Calculated properties

formula & symmetry & functional & modulus of rigidity [GPa] & Young's modulus (Y) [GPa] \\
\hline
CoIr3 & I4/mmm, no. 139 & PBEsol & 209 & 518 \\
AlGa3N4 & P3m1, no. 156 & r²SCAN & 118 & 296 \\
B2GdRu3 & P6/mmm, no. 191 & r²SCAN & 100 & 262 \\
Y2Bi2O & C2/m & r2SCAN+rVV10 & 30 & 78 \\